Simulation summary

* Rb2CuMgCl5 (Cmc21): r²SCAN+rVV10 electron m* (∥ a) 0.37 m_e, effective mass of electrons along the crystallographic c axis 0.45 m_e, electron effective mass along b 0.48 m_e
* RbAgNpBr6 (P-31c): r²SCAN+rVV10 effective mass of electrons 19.00 m_e
* Mg2Ga5 (I4/mmm, No. 139): r²SCAN ρ × λ (worst axis) 30.3 ×10⁻¹⁶ Ω m²
* C28H20CuN6O8S2 (P-1, No. 2): HSE06 largest magnitude of the magnetisation integrated over one Cu-centred atomic sphere 0.72 μB
* Y5HfIr6 (Cmmm, No. 65): r²SCAN density of states at the Fermi energy including spin-orbit interaction 0.36 per eV per atom, atomization energy per atom with SOC 6.26 eV per atom
* Sc2CoPdC (P4/mmm, No. 123): r²SCAN unscreened Drude plasma energy 3.74 eV, minimum Drude plasma frequency over polarization directions 3.49 eV, lowest plasmon energy ħω_pl 8.89 eV, fraction of incident sunlight absorbed by an opaque specimen 47 %, luminous transmittance of a 10 nm thick film 32 %, spectral width of the hyperbolic regime 0.00 eV
* Ta2FeCo3 (R-3m): r²SCAN principal component of the electric field gradient at the tantalum site -0.22 ×10²¹ V/m², asymmetry parameter of the electric field gradient at Ta 0.00, Ta quadrupolar coupling constant CQ (absolute value) 16.9 MHz, highest Ta NQR frequency 3.62 MHz, principal component of the electric field gradient at the iron site -0.55 ×10²¹ V/m², asymmetry parameter of the electric field gradient at Fe 0.00
* LaMo2O7F (P2/c, No. 13): r²SCAN hull distance 30 meV per atom, cohesive energy (E_coh) 5.95 eV per atom, ρ_calc 4.23 g cm⁻³